First-principles data

With DFT-PBEsol, we obtain for the (110) surface of MnFeCo2 (space group P4mm, no. 99) (5.1-Å-thick slab) a surface energy of 3.2 J/m².
With SevenNet-l3i5+D3(BJ) (machine-learned potential), we obtain for neutral V(O) (site 1 of 5) in MgZn4O5 (space group Cm, no. 8) (pure-element reservoirs, 30-atom supercell) a formation energy of 4.1 eV.